Relaxed structures from a DFT study of Cu(hfac)(cod) adsorbed on Al-terminated θ-CuAl2(001) precovered with 1.6 hfac per nm²

They can include metastable forms and reference structures, such as a clean host or a free molecule. Learned potentials proposed many of the starting structures, and made any amorphous part.

A slab (Al80C28Cu31F24H16O8), relaxed in rev-vdW-DF2 with the first 60 atoms held:
187
Lattice="13.5152 0 0 0 13.5152 0 0 0 30" pbc="T T F"
Al 2.275 0.068 6
Al 5.474 0.428 6
Al 13.447 2.275 6
Al 3.131 2.635 6
Al 7.681 2.771 6
Al 10.88 3.131 6
Al 5.338 4.978 6
Al 8.537 5.338 6
Al 13.087 5.474 6
Al 2.771 5.834 6
Al 10.744 7.681 6
Al 0.428 8.041 6
Al 4.978 8.177 6
Al 8.177 8.537 6
Al 2.635 10.384 6
Al 5.834 10.744 6
Al 10.384 10.88 6
Al 0.068 11.24 6
Al 8.041 13.087 6
Al 11.24 13.447 6
Cu 0 0 7.218
Cu 9.461 1.352 7.218
Cu 5.406 2.703 7.218
Cu 1.352 4.055 7.218
Cu 10.812 5.406 7.218
Cu 6.758 6.758 7.218
Cu 2.703 8.109 7.218
Cu 12.164 9.461 7.218
Cu 8.109 10.812 7.218
Cu 4.055 12.164 7.218
Al 3.987 0.924 8.435
Al 7.186 1.284 8.435
Al 11.736 1.419 8.435
Al 1.419 1.779 8.435
Al 9.393 3.627 8.435
Al 12.591 3.987 8.435
Al 3.627 4.122 8.435
Al 6.826 4.482 8.435
Al 1.284 6.33 8.435
Al 4.482 6.69 8.435
Al 9.033 6.826 8.435
Al 12.232 7.186 8.435
Al 6.69 9.033 8.435
Al 9.889 9.393 8.435
Al 0.924 9.529 8.435
Al 4.122 9.889 8.435
Al 12.096 11.736 8.435
Al 1.779 12.096 8.435
Al 6.33 12.232 8.435
Al 9.529 12.591 8.435
Cu 0 0 9.653
Cu 9.461 1.352 9.653
Cu 5.406 2.703 9.653
Cu 1.352 4.055 9.653
Cu 10.812 5.406 9.653
Cu 6.758 6.758 9.653
Cu 2.703 8.109 9.653
Cu 12.164 9.461 9.653
Cu 8.109 10.812 9.653
Cu 4.055 12.164 9.653
Al 7.888 13.123 10.732
Al 3.113 2.604 10.79
Al 7.668 2.821 10.835
Al 5.289 4.993 10.839
Al 10.775 7.662 10.764
Al 5.006 8.19 10.804
Al 8.225 8.51 10.752
Al 2.618 10.41 10.837
Al 10.432 10.982 10.792
Al 2.256 0.041 10.929
Al 13.465 2.238 10.914
Al 10.867 3.124 10.857
Al 8.557 5.33 10.857
Al 2.734 5.841 10.867
Al 0.463 8.077 10.9
Al 5.792 10.754 10.863
Al 0.06 11.23 10.854
Al 11.282 0.069 11.001
Al 5.329 0.442 10.954
Al 13.105 5.517 10.962
Cu 6.794 6.721 12.04
Cu 0.021 13.433 12.043
Cu 9.384 1.368 12.144
Cu 2.822 8.177 12.126
Cu 12.171 9.452 12.111
Cu 5.402 2.678 12.17
Cu 1.305 4.049 12.153
Cu 10.815 5.389 12.159
Cu 8.075 10.825 12.15
Cu 3.991 12.174 12.166
Al 9.816 9.248 12.899
Al 7.145 1.122 13.044
Al 6.7 8.911 13.04
Al 9.52 12.599 12.955
Al 12.46 3.782 13.127
Al 3.62 4.178 13.056
Al 9.301 3.625 13.198
Al 1.533 1.756 13.322
Al 6.636 4.58 13.282
Al 8.96 6.678 13.323
Al 0.938 9.41 13.342
Al 4.073 9.956 13.289
Al 1.7 6.474 13.391
Al 4.646 6.847 13.373
Al 11.673 7.334 13.38
Al 12.461 11.504 13.429
Al 6.179 11.751 13.415
Al 4.037 0.898 13.496
Al 1.74 12.24 13.582
Al 12.171 1.243 13.817
O 10.811 12.161 14.138
O 0.665 7.757 14.325
O 6.526 13.334 14.317
O 0.37 1.144 14.68
O 5.173 10.839 14.779
O 6.299 5.209 14.946
O 1.934 5.488 14.866
C 12.976 7.25 14.999
C 11.565 13.164 14.986
C 5.359 0.329 15.105
O 8.73 6.804 15.147
F 6.793 2.221 15.207
Cu 8.309 4.6 15.24
C 12.906 12.467 15.186
C 0.662 13.304 15.152
C 5.631 6.424 15.25
C 0.873 5.232 15.621
C 13.215 5.909 15.615
C 6.476 7.575 15.617
C 7.831 7.712 15.595
F 9.573 9.373 15.619
F 12.403 9.463 15.747
F 9.413 0.178 15.87
C 4.734 11.519 15.892
C 5.913 1.448 15.962
H 12.911 11.768 16.034
C 4.806 12.846 16.043
F 2.011 3.211 16.094
H 5.929 8.395 16.08
C 12.672 8.191 16.165
C 10.695 13.313 16.212
F 4.109 4.941 16.326
H 12.431 5.56 16.283
C 8.46 8.92 16.28
F 4.952 2.264 16.421
C 4.673 6.157 16.417
F 7.616 9.972 16.371
F 3.694 7.098 16.48
F 3.103 9.908 16.459
C 1.234 13.448 16.542
F 2.388 0.656 16.564
H 8.872 2.487 16.55
H 11.175 3.092 16.601
C 1.109 4.087 16.591
H 10.782 4.807 16.66
F 13.492 3.4 16.866
C 9.104 3.505 16.87
F 11.591 7.758 16.857
F 10.561 12.169 16.93
F 11.175 0.745 17.05
F 6.645 1.042 17.027
F 0.189 8.296 17.034
C 4.155 10.625 16.96
H 4.423 13.247 16.979
C 10.554 3.832 17.118
F 1.506 12.223 17.062
H 7.061 3.91 17.348
F 0.393 0.547 17.416
C 8.088 4.296 17.356
F 5.058 9.709 17.407
F 8.87 8.617 17.534
F 5.296 6.185 17.64
F 1.598 4.541 17.772
H 9.33 5.913 18.036
F 3.736 11.304 18.037
H 7.603 6.268 18.082
C 8.344 5.476 18.243
C 10.953 3.911 18.635
H 11.965 3.5 18.741
H 11.019 4.971 18.923
C 10.027 3.199 19.581
C 8.242 5.021 19.728
H 10.327 2.196 19.9
H 7.174 4.964 19.992
C 8.878 3.693 20.062
H 8.662 5.824 20.362
H 8.317 3.071 20.766

A slab (Al80C28Cu31F24H16O8), relaxed in rev-vdW-DF2 with the first 60 atoms held:
187
Lattice="13.5152 0 0 0 13.5152 0 0 0 30" pbc="T T F"
Al 2.275 0.068 6
Al 5.474 0.428 6
Al 13.447 2.275 6
Al 3.131 2.635 6
Al 7.681 2.771 6
Al 10.88 3.131 6
Al 5.338 4.978 6
Al 8.537 5.338 6
Al 13.087 5.474 6
Al 2.771 5.834 6
Al 10.744 7.681 6
Al 0.428 8.041 6
Al 4.978 8.177 6
Al 8.177 8.537 6
Al 2.635 10.384 6
Al 5.834 10.744 6
Al 10.384 10.88 6
Al 0.068 11.24 6
Al 8.041 13.087 6
Al 11.24 13.447 6
Cu 0 0 7.218
Cu 9.461 1.352 7.218
Cu 5.406 2.703 7.218
Cu 1.352 4.055 7.218
Cu 10.812 5.406 7.218
Cu 6.758 6.758 7.218
Cu 2.703 8.109 7.218
Cu 12.164 9.461 7.218
Cu 8.109 10.812 7.218
Cu 4.055 12.164 7.218
Al 3.987 0.924 8.435
Al 7.186 1.284 8.435
Al 11.736 1.419 8.435
Al 1.419 1.779 8.435
Al 9.393 3.627 8.435
Al 12.591 3.987 8.435
Al 3.627 4.122 8.435
Al 6.826 4.482 8.435
Al 1.284 6.33 8.435
Al 4.482 6.69 8.435
Al 9.033 6.826 8.435
Al 12.232 7.186 8.435
Al 6.69 9.033 8.435
Al 9.889 9.393 8.435
Al 0.924 9.529 8.435
Al 4.122 9.889 8.435
Al 12.096 11.736 8.435
Al 1.779 12.096 8.435
Al 6.33 12.232 8.435
Al 9.529 12.591 8.435
Cu 0 0 9.653
Cu 9.461 1.352 9.653
Cu 5.406 2.703 9.653
Cu 1.352 4.055 9.653
Cu 10.812 5.406 9.653
Cu 6.758 6.758 9.653
Cu 2.703 8.109 9.653
Cu 12.164 9.461 9.653
Cu 8.109 10.812 9.653
Cu 4.055 12.164 9.653
Al 8.222 8.508 10.75
Al 7.887 13.12 10.722
Al 3.117 2.612 10.79
Al 7.669 2.822 10.839
Al 10.775 7.673 10.761
Al 4.998 8.166 10.82
Al 2.616 10.393 10.833
Al 10.432 10.995 10.78
Al 2.258 0.05 10.924
Al 5.329 0.436 10.946
Al 13.467 2.251 10.928
Al 10.873 3.132 10.865
Al 5.293 4.983 10.871
Al 8.561 5.329 10.86
Al 13.104 5.51 10.941
Al 2.723 5.841 10.882
Al 0.455 8.071 10.892
Al 5.781 10.739 10.853
Al 0.069 11.236 10.857
Al 11.284 0.077 10.998
Cu 0.023 13.445 12.034
Cu 9.383 1.369 12.133
Cu 6.795 6.698 12.057
Cu 2.823 8.124 12.146
Cu 12.17 9.487 12.105
Cu 8.059 10.833 12.143
Cu 5.422 2.669 12.173
Cu 1.313 4.072 12.17
Cu 10.822 5.423 12.158
Cu 3.978 12.163 12.154
Al 9.802 9.286 12.893
Al 7.142 1.085 13.034
Al 6.682 8.906 13.021
Al 9.506 12.605 12.952
Al 3.64 4.139 13.073
Al 9.339 3.614 13.192
Al 12.473 3.857 13.16
Al 1.543 1.775 13.306
Al 6.699 4.549 13.342
Al 8.964 6.715 13.306
Al 0.946 9.382 13.322
Al 4.019 9.949 13.291
Al 4.664 6.776 13.414
Al 11.644 7.407 13.369
Al 12.442 11.532 13.434
Al 6.15 11.72 13.405
Al 4.03 0.888 13.473
Al 1.78 6.363 13.514
Al 1.729 12.253 13.574
Al 12.176 1.293 13.769
O 10.791 12.207 14.152
O 0.666 7.696 14.264
O 6.502 13.299 14.31
O 0.372 1.182 14.653
O 5.136 10.798 14.765
C 11.557 13.235 14.949
O 6.361 5.138 15.02
O 1.795 5.418 15.048
C 12.947 7.295 14.957
C 5.326 0.29 15.081
O 8.764 6.78 15.137
C 0.652 13.343 15.133
F 6.741 2.194 15.212
C 12.887 12.523 15.174
Cu 8.509 4.606 15.285
C 5.674 6.349 15.297
C 13.029 5.922 15.541
C 7.852 7.666 15.622
C 0.659 5.205 15.682
C 6.503 7.505 15.669
F 9.576 9.35 15.659
F 12.721 9.559 15.723
F 9.406 0.293 15.813
C 5.863 1.407 15.945
C 4.691 11.482 15.874
H 12.873 11.849 16.042
C 4.763 12.809 16.017
H 12.154 5.614 16.11
H 5.95 8.316 16.142
C 12.817 8.257 16.139
C 10.703 13.495 16.169
C 8.472 8.87 16.318
F 4.884 2.203 16.403
F 1.662 3.174 16.379
F 4.103 4.896 16.36
C 4.673 6.112 16.436
F 3.693 7.06 16.425
F 3.053 9.88 16.446
F 7.616 9.908 16.438
F 2.388 0.689 16.534
H 10.588 3.676 16.542
C 1.229 13.487 16.52
C 0.738 4.091 16.714
H 8.574 2.534 16.756
F 11.175 1.035 16.875
F 13.062 3.459 16.885
F 11.722 8.001 16.883
C 4.11 10.591 16.944
F 6.585 0.99 17.017
F 0.378 8.209 16.959
F 1.5 12.261 17.039
F 10.608 12.443 17.02
H 4.374 13.213 16.95
C 9.79 4.212 17.069
C 8.592 3.55 17.162
H 10.188 6.324 17.174
F 0.395 0.59 17.396
F 5.011 9.671 17.385
H 6.487 3.609 17.546
F 8.897 8.547 17.566
F 5.243 6.188 17.68
C 10.246 5.437 17.822
F 1.095 4.599 17.923
C 7.42 3.94 18.02
H 11.32 5.288 18.026
F 3.699 11.272 18.023
H 7.334 5.026 18.106
H 8.544 6.132 19.011
C 9.562 5.757 19.168
H 7.427 2.192 19.294
C 7.505 3.286 19.416
H 10.119 6.602 19.605
H 6.603 3.577 19.986
C 9.594 4.601 20.134
C 8.735 3.578 20.229
H 10.443 4.598 20.826
H 8.94 2.836 21.009

A slab (Al80C28Cu31F24H16O8), relaxed in rev-vdW-DF2 with the first 60 atoms held:
187
Lattice="13.5152 0 0 0 13.5152 0 0 0 30" pbc="T T F"
Al 2.275 0.068 6
Al 5.474 0.428 6
Al 13.447 2.275 6
Al 3.131 2.635 6
Al 7.681 2.771 6
Al 10.88 3.131 6
Al 5.338 4.978 6
Al 8.537 5.338 6
Al 13.087 5.474 6
Al 2.771 5.834 6
Al 10.744 7.681 6
Al 0.428 8.041 6
Al 4.978 8.177 6
Al 8.177 8.537 6
Al 2.635 10.384 6
Al 5.834 10.744 6
Al 10.384 10.88 6
Al 0.068 11.24 6
Al 8.041 13.087 6
Al 11.24 13.447 6
Cu 0 0 7.218
Cu 9.461 1.352 7.218
Cu 5.406 2.703 7.218
Cu 1.352 4.055 7.218
Cu 10.812 5.406 7.218
Cu 6.758 6.758 7.218
Cu 2.703 8.109 7.218
Cu 12.164 9.461 7.218
Cu 8.109 10.812 7.218
Cu 4.055 12.164 7.218
Al 3.987 0.924 8.435
Al 7.186 1.284 8.435
Al 11.736 1.419 8.435
Al 1.419 1.779 8.435
Al 9.393 3.627 8.435
Al 12.591 3.987 8.435
Al 3.627 4.122 8.435
Al 6.826 4.482 8.435
Al 1.284 6.33 8.435
Al 4.482 6.69 8.435
Al 9.033 6.826 8.435
Al 12.232 7.186 8.435
Al 6.69 9.033 8.435
Al 9.889 9.393 8.435
Al 0.924 9.529 8.435
Al 4.122 9.889 8.435
Al 12.096 11.736 8.435
Al 1.779 12.096 8.435
Al 6.33 12.232 8.435
Al 9.529 12.591 8.435
Cu 0 0 9.653
Cu 9.461 1.352 9.653
Cu 5.406 2.703 9.653
Cu 1.352 4.055 9.653
Cu 10.812 5.406 9.653
Cu 6.758 6.758 9.653
Cu 2.703 8.109 9.653
Cu 12.164 9.461 9.653
Cu 8.109 10.812 9.653
Cu 4.055 12.164 9.653
Al 2.276 0.142 10.717
Al 8.242 8.524 10.71
Al 10.406 10.913 10.749
Al 11.224 13.445 10.722
Al 5.497 0.439 10.821
Al 7.677 2.772 10.777
Al 2.817 5.805 10.81
Al 0.417 8.019 10.845
Al 5.024 8.235 10.797
Al 2.545 10.396 10.776
Al 5.856 10.749 10.838
Al 13.352 2.328 10.86
Al 3.152 2.691 10.865
Al 5.38 4.953 10.901
Al 8.525 5.29 10.89
Al 13.085 5.448 10.858
Al 10.762 7.66 10.851
Al 0.013 11.225 10.871
Al 8.017 13.133 10.874
Al 10.811 3.169 10.981
Cu 4.01 12.134 12.047
Cu 9.427 1.366 12.137
Cu 6.731 6.799 12.125
Cu 12.149 9.437 12.086
Cu 8.124 10.95 12.095
Cu 13.435 13.493 12.101
Cu 5.396 2.693 12.15
Cu 1.365 4.058 12.194
Cu 10.815 5.391 12.241
Cu 2.736 8.156 12.175
Al 1.736 12.073 12.941
Al 3.825 0.871 13
Al 1.368 1.696 13.039
Al 1.187 6.431 13.041
Al 4.406 6.571 12.959
Al 9.883 12.522 12.959
Al 11.656 1.264 13.121
Al 9.015 6.952 13.057
Al 7.077 9.041 13.148
Al 9.885 9.5 13.085
Al 4.225 9.87 13.063
Al 6.185 12.323 13.098
Al 0.896 9.498 13.237
Al 7.324 1.733 13.324
Al 6.783 4.535 13.371
Al 11.962 7.32 13.389
Al 9.418 3.632 13.515
Al 3.471 3.67 13.506
Al 12.801 4.522 13.525
Al 12.335 11.558 13.47
O 6.915 0.137 14.331
O 4.19 5.236 14.262
O 5.802 9.773 14.279
O 11.608 2.269 14.554
C 5.87 11.172 14.783
F 0.739 1.708 15.034
C 5.48 5.009 14.989
O 0.433 9.552 14.982
O 3.518 2.735 15.059
F 5.14 7.375 15.105
F 3.563 10.572 15.051
C 12.392 3.291 15.165
Cu 0.335 7.25 15.177
O 11.76 7.659 15.184
O 9.409 3.913 15.277
C 12.961 10.542 15.283
C 7.403 12.928 15.399
C 7.024 11.646 15.605
C 4.644 11.277 15.661
C 5.724 6.298 15.772
C 11.208 8.745 15.773
C 11.703 10.008 15.835
F 1.189 12.113 15.825
F 4.209 12.527 15.84
C 0.052 2.642 15.884
F 7.023 6.597 15.909
F 9.677 13.401 15.943
C 4.451 2.946 15.995
C 5.396 3.907 15.97
F 8.2 1.473 16.224
C 11.614 3.967 16.246
H 2.486 6.25 16.179
C 8.38 0.136 16.302
F 0.985 3.524 16.279
C 10.272 4.11 16.264
F 9.487 7.203 16.281
C 0.034 11.539 16.275
F 8.955 9.327 16.376
H 11.095 10.727 16.392
H 7.427 11.091 16.456
F 12.676 12.549 16.53
C 9.965 8.423 16.587
H 2.089 9.144 16.585
C 1.876 7.001 16.695
H 3.595 8.247 16.708
H 6.125 3.942 16.783
F 13.236 1.887 16.938
F 4.76 10.702 16.878
H 0.388 5.54 17.015
F 5.178 6.326 17.01
F 5.417 1.058 17.112
C 2.567 8.287 17.083
F 3.244 1.306 17.216
C 4.409 1.984 17.171
H 12.141 4.218 17.167
C 0.659 6.586 17.18
F 8.389 4.939 17.497
F 0.352 10.977 17.479
C 9.614 4.384 17.613
F 8.249 13.268 17.583
F 10.198 8.441 17.926
H 12.293 7.112 18.061
H 13.504 8.397 18.132
C 13.364 7.311 18.211
F 9.445 3.222 18.307
F 4.562 2.626 18.355
F 10.365 5.2 18.399
C 2.595 8.577 18.616
H 3.446 9.249 18.803
H 1.697 9.143 18.898
C 2.718 7.351 19.477
C 0.225 6.795 19.63
H 13.239 5.825 19.781
H 3.731 7.045 19.757
C 1.696 6.605 19.916
H 13.286 7.475 20.373
H 1.936 5.746 20.55

A slab (Al80C28Cu31F24H16O8), relaxed in rev-vdW-DF2 with the first 60 atoms held:
187
Lattice="13.5152 0 0 0 13.5152 0 0 0 30" pbc="T T F"
Al 2.275 0.068 6
Al 5.474 0.428 6
Al 13.447 2.275 6
Al 3.131 2.635 6
Al 7.681 2.771 6
Al 10.88 3.131 6
Al 5.338 4.978 6
Al 8.537 5.338 6
Al 13.087 5.474 6
Al 2.771 5.834 6
Al 10.744 7.681 6
Al 0.428 8.041 6
Al 4.978 8.177 6
Al 8.177 8.537 6
Al 2.635 10.384 6
Al 5.834 10.744 6
Al 10.384 10.88 6
Al 0.068 11.24 6
Al 8.041 13.087 6
Al 11.24 13.447 6
Cu 0 0 7.218
Cu 9.461 1.352 7.218
Cu 5.406 2.703 7.218
Cu 1.352 4.055 7.218
Cu 10.812 5.406 7.218
Cu 6.758 6.758 7.218
Cu 2.703 8.109 7.218
Cu 12.164 9.461 7.218
Cu 8.109 10.812 7.218
Cu 4.055 12.164 7.218
Al 3.987 0.924 8.435
Al 7.186 1.284 8.435
Al 11.736 1.419 8.435
Al 1.419 1.779 8.435
Al 9.393 3.627 8.435
Al 12.591 3.987 8.435
Al 3.627 4.122 8.435
Al 6.826 4.482 8.435
Al 1.284 6.33 8.435
Al 4.482 6.69 8.435
Al 9.033 6.826 8.435
Al 12.232 7.186 8.435
Al 6.69 9.033 8.435
Al 9.889 9.393 8.435
Al 0.924 9.529 8.435
Al 4.122 9.889 8.435
Al 12.096 11.736 8.435
Al 1.779 12.096 8.435
Al 6.33 12.232 8.435
Al 9.529 12.591 8.435
Cu 0 0 9.653
Cu 9.461 1.352 9.653
Cu 5.406 2.703 9.653
Cu 1.352 4.055 9.653
Cu 10.812 5.406 9.653
Cu 6.758 6.758 9.653
Cu 2.703 8.109 9.653
Cu 12.164 9.461 9.653
Cu 8.109 10.812 9.653
Cu 4.055 12.164 9.653
Al 7.892 13.123 10.731
Al 3.11 2.606 10.803
Al 7.668 2.822 10.83
Al 5.28 4.993 10.839
Al 10.823 7.648 10.814
Al 4.989 8.172 10.827
Al 8.257 8.501 10.751
Al 2.645 10.402 10.803
Al 10.422 10.975 10.798
Al 0.07 11.254 10.828
Al 2.262 0.048 10.92
Al 5.335 0.441 10.949
Al 13.46 2.251 10.898
Al 10.863 3.125 10.853
Al 8.565 5.325 10.855
Al 13.101 5.491 10.914
Al 2.721 5.846 10.887
Al 0.455 8.057 10.874
Al 5.799 10.738 10.868
Al 11.279 0.063 11.001
Cu 6.794 6.708 12.032
Cu 0.018 13.479 12.043
Cu 9.384 1.366 12.139
Cu 12.184 9.483 12.107
Cu 5.39 2.679 12.168
Cu 1.299 4.045 12.159
Cu 10.841 5.403 12.161
Cu 2.768 8.119 12.182
Cu 8.096 10.806 12.152
Cu 4.009 12.164 12.166
Al 9.866 9.226 12.92
Al 7.146 1.151 13.048
Al 9.503 12.603 12.963
Al 12.462 3.78 13.124
Al 3.616 4.195 13.069
Al 6.784 8.87 13.076
Al 1.103 9.781 13.055
Al 9.323 3.625 13.189
Al 4.194 9.883 13.232
Al 1.493 1.778 13.348
Al 6.655 4.568 13.267
Al 8.986 6.678 13.296
Al 1.54 6.37 13.393
Al 4.638 6.837 13.391
Al 11.83 7.284 13.441
Al 12.455 11.552 13.411
Al 6.22 11.769 13.405
Al 4.021 0.902 13.487
Al 1.78 12.401 13.592
Al 12.155 1.254 13.839
O 0.125 7.355 14.046
O 10.8 12.17 14.139
O 6.527 13.361 14.308
O 0.34 1.181 14.733
O 5.246 10.843 14.76
O 6.336 5.207 14.928
O 1.888 5.572 14.955
C 11.548 13.167 14.997
C 5.35 0.34 15.089
O 8.775 6.768 15.123
F 6.762 2.244 15.217
Cu 8.327 4.571 15.231
C 5.675 6.423 15.242
C 12.779 7.005 15.214
C 12.896 12.478 15.18
C 0.642 13.333 15.177
C 6.533 7.566 15.605
C 7.892 7.682 15.584
F 9.688 9.278 15.661
F 12.467 9.338 15.691
C 0.895 5.182 15.753
F 9.391 0.144 15.887
C 13.184 5.747 15.864
C 4.767 11.514 15.859
C 5.892 1.451 15.963
F 2.15 3.192 16.007
H 12.905 11.751 16.006
C 4.795 12.844 16.009
H 5.999 8.387 16.083
C 12.831 8.133 16.222
C 10.678 13.288 16.226
F 4.153 4.943 16.304
C 8.543 8.869 16.289
F 4.924 2.249 16.436
C 4.733 6.149 16.418
F 3.166 9.87 16.405
F 7.73 9.948 16.358
H 8.878 2.431 16.514
H 11.202 3.039 16.518
F 3.771 7.101 16.519
F 2.342 0.657 16.642
C 1.269 4.01 16.64
H 10.79 4.746 16.603
H 12.516 5.347 16.622
C 1.206 13.425 16.576
F 0.56 8.327 16.743
C 9.127 3.446 16.833
C 4.194 10.608 16.919
F 10.556 12.132 16.924
H 4.378 13.235 16.936
F 6.631 1.035 17.019
F 0.196 3.264 16.989
F 1.507 12.18 17.029
F 11.145 0.712 17.079
C 10.581 3.766 17.057
H 7.097 3.872 17.348
C 8.127 4.246 17.34
F 11.991 7.874 17.252
F 5.117 9.714 17.374
F 0.346 0.454 17.476
F 5.378 6.138 17.631
F 8.907 8.55 17.553
F 1.858 4.418 17.791
H 9.397 5.847 18.009
F 3.748 11.275 17.992
H 7.674 6.219 18.085
C 8.411 5.419 18.23
C 11.007 3.825 18.568
H 12.015 3.398 18.655
H 11.092 4.882 18.866
C 10.088 3.116 19.523
C 8.327 4.957 19.714
H 10.382 2.108 19.829
C 8.953 3.619 20.028
H 7.263 4.911 19.995
H 8.767 5.751 20.345
H 8.398 2.999 20.738

A slab (Al80C28Cu31F24H16O8), relaxed in rev-vdW-DF2 with the first 60 atoms held:
187
Lattice="13.5152 0 0 0 13.5152 0 0 0 30" pbc="T T F"
Al 2.275 0.068 6
Al 5.474 0.428 6
Al 13.447 2.275 6
Al 3.131 2.635 6
Al 7.681 2.771 6
Al 10.88 3.131 6
Al 5.338 4.978 6
Al 8.537 5.338 6
Al 13.087 5.474 6
Al 2.771 5.834 6
Al 10.744 7.681 6
Al 0.428 8.041 6
Al 4.978 8.177 6
Al 8.177 8.537 6
Al 2.635 10.384 6
Al 5.834 10.744 6
Al 10.384 10.88 6
Al 0.068 11.24 6
Al 8.041 13.087 6
Al 11.24 13.447 6
Cu 0 0 7.218
Cu 9.461 1.352 7.218
Cu 5.406 2.703 7.218
Cu 1.352 4.055 7.218
Cu 10.812 5.406 7.218
Cu 6.758 6.758 7.218
Cu 2.703 8.109 7.218
Cu 12.164 9.461 7.218
Cu 8.109 10.812 7.218
Cu 4.055 12.164 7.218
Al 3.987 0.924 8.435
Al 7.186 1.284 8.435
Al 11.736 1.419 8.435
Al 1.419 1.779 8.435
Al 9.393 3.627 8.435
Al 12.591 3.987 8.435
Al 3.627 4.122 8.435
Al 6.826 4.482 8.435
Al 1.284 6.33 8.435
Al 4.482 6.69 8.435
Al 9.033 6.826 8.435
Al 12.232 7.186 8.435
Al 6.69 9.033 8.435
Al 9.889 9.393 8.435
Al 0.924 9.529 8.435
Al 4.122 9.889 8.435
Al 12.096 11.736 8.435
Al 1.779 12.096 8.435
Al 6.33 12.232 8.435
Al 9.529 12.591 8.435
Cu 0 0 9.653
Cu 9.461 1.352 9.653
Cu 5.406 2.703 9.653
Cu 1.352 4.055 9.653
Cu 10.812 5.406 9.653
Cu 6.758 6.758 9.653
Cu 2.703 8.109 9.653
Cu 12.164 9.461 9.653
Cu 8.109 10.812 9.653
Cu 4.055 12.164 9.653
Al 7.997 13.13 10.748
Al 5.457 0.436 10.812
Al 3.1 2.666 10.831
Al 7.664 2.809 10.768
Al 10.899 3.133 10.816
Al 5.27 5.003 10.8
Al 8.526 5.338 10.847
Al 0.409 8.019 10.849
Al 4.964 8.197 10.789
Al 8.254 8.504 10.812
Al 2.582 10.412 10.771
Al 10.441 11.004 10.805
Al 0.035 11.259 10.841
Al 2.26 0.067 10.878
Al 13.452 2.263 10.865
Al 13.096 5.448 10.873
Al 2.74 5.836 10.933
Al 10.806 7.646 10.918
Al 5.825 10.758 10.851
Al 11.272 0.081 11.016
Cu -0.001 13.486 12.022
Cu 5.326 2.676 12.073
Cu 10.81 5.392 12.102
Cu 6.717 6.779 12.141
Cu 2.662 8.112 12.127
Cu 12.16 9.458 12.137
Cu 9.465 1.462 12.152
Cu 1.371 4.044 12.176
Cu 8.149 10.848 12.175
Cu 4.054 12.184 12.17
Al 6.584 9.148 13.022
Al 9.864 9.29 12.997
Al 3.891 0.921 13.074
Al 9.117 3.732 13.149
Al 12.442 3.789 13.081
Al 1.005 9.707 13.06
Al 6.424 12.511 13.068
Al 9.433 12.734 13.088
Al 7.235 1.562 13.228
Al 6.364 4.542 13.248
Al 1.163 6.359 13.185
Al 3.99 9.983 13.158
Al 1.374 1.754 13.273
Al 8.854 6.527 13.297
Al 12.192 7.185 13.396
Al 4.595 7.318 13.384
Al 12.404 11.582 13.381
Al 1.755 12.313 13.489
Al 3.511 3.604 13.591
Al 12.197 1.283 13.872
O 10.806 12.26 14.172
O 4.818 4.761 14.348
O 9.603 7.904 14.296
O 9.007 5.167 14.596
O 0.403 1.159 14.74
C 4.38 6.016 14.972
C 10.858 7.528 15.017
C 11.639 13.195 15.021
C 0.729 13.292 15.099
O 2.602 3.57 15.179
C 12.969 12.456 15.159
F 10.935 9.887 15.363
C 2.994 5.913 15.531
C 9.896 5.274 15.637
C 2.308 4.746 15.71
F 9.811 2.933 15.832
F 6.631 6.293 15.751
C 10.735 6.3 15.829
F 0.002 4.157 15.945
F 9.549 0.197 16.011
C 11.146 8.676 15.974
H 12.99 11.737 15.993
C 5.322 6.309 16.141
H 2.633 6.803 16.05
H 7.398 1.426 16.205
F 2.59 0.626 16.3
H 7.186 12.575 16.312
C 10.855 13.371 16.295
F 12.434 8.652 16.393
C 1.471 13.362 16.411
H 4.949 2.341 16.492
C 9.792 4.103 16.571
C 1.072 4.696 16.602
H 11.403 6.239 16.692
F 5.067 7.541 16.65
F 1.885 12.115 16.79
C 6.615 1.031 16.871
C 6.491 13.155 16.933
F 0.69 5.922 17.037
H 5.258 11.407 16.976
F 11.38 0.839 17.056
F 10.361 8.681 17.072
F 10.786 12.255 17.063
F 8.614 4.1 17.235
F 5.22 5.419 17.155
H 4.374 12.91 17.177
C 5.625 2.076 17.331
F 0.752 0.352 17.441
F 10.79 4.044 17.458
C 5.293 12.392 17.47
H 6.193 2.993 17.555
F 1.304 3.921 17.678
H 3.944 1.036 18.26
Cu 7.729 0.284 18.387
C 4.758 1.706 18.558
H 4.276 2.63 18.914
C 5.302 12.144 19.001
O 8.943 1.6 19.181
H 5.965 11.291 19.212
O 8.581 12.217 19.19
H 4.289 11.827 19.311
F 10.642 10.268 19.492
C 5.546 1.095 19.682
F 11.871 2.512 19.692
C 5.766 13.292 19.865
C 9.863 1.257 19.977
C 9.554 12.325 19.992
H 5.973 1.787 20.416
F 10.118 3.598 20.42
C 10.201 13.487 20.428
C 10.76 2.418 20.471
C 10.07 10.963 20.506
H 6.317 12.996 20.764
F 9.048 10.22 20.986
H 11.024 13.389 21.13
F 10.991 11.078 21.49
F 11.179 2.228 21.747
